{"compound": "Ru replacing Ni at a (011) twin boundary in NiSi (MnP-type)", "system": "1.51 solute atoms per nm²", "method": "r²SCAN", "remark": "not checked against measurements", "minimum E_seg with respect to an equivalent bulk NiSi site (negative if bound) [eV]": -0.07}